With r2SCAN+rVV10, we obtain for Y6IrSe5 (C2/m) a formation energy of -1.90 eV per atom.

Calculations on Li4BiInO6 (C2) with DD-RSH-CAM with spin-orbit coupling yield a calculated excess of the least direct gap over the band gap by DD-RSH-CAM of 0.15 eV.